First-principles data

Crystal & System & Functional & Remark & Shortest Al-C distance across the interface [Å] & Shortest Al-Si distance across the interface [Å] & Shortest Co-C distance across the interface [Å] & Shortest Co-Si distance across the interface [Å] \\
\hline
coincidence interface of CoAl(110) with Si-terminated 3C-SiC(111) & commensurate 8:11 interface supercell, rotated 12.4°, SiC strained 3.1%/-3.3% & r2SCAN & an idealized interface; the interface was relaxed in a higher electronic state & 2.99 & 2.51 & 2.82 & 2.31 \\